First-principles data

With harmonic transition-state theory on rev-vdW-DF2, we obtain for MoCl5(a) → MoCl4(a) + Cl(a) on the Mo(110) surface with a preadsorbed boron density of 23.2 atoms/nm² (1.12 nm² surface supercell) (remark: this method missed its lab check on clean surfaces' barriers; the saddle is mainly another motion than the bond's breaking; further bonds break past the saddle) a log10 of the forward rate coefficient in s⁻¹ at 200 °C of 9.9, a log10 of the forward rate coefficient in s⁻¹ at 300 °C of 10.2, a log10 of the forward rate coefficient in s⁻¹ at 400 °C of 10.5 and a log10 of the probability of reaction per surface impingement from the gas at 300 °C of 0.0.
Calculations on the reaction Ru(MeCp)2* + O* → Ru(cyclo[C(CH2)CHCHCHCH])(MeCp)* + OH* on Ru(0001) with harmonic transition-state theory on RPBE//rev-vdW-DF2 yield a log10 of the site-normalized forward rate constant in s⁻¹ at unit coverages, 200 °C of -3.5, a log10 of the site-normalized forward rate constant in s⁻¹ at unit coverages, 300 °C of -0.6, a log10 of the site-normalized forward rate constant in s⁻¹ at unit coverages, 400 °C of 1.4 and a log₁₀(k_−1/s⁻¹), reverse step, per site with θ = 1 for each reacting adsorbate, T = 300 °C of -3.3.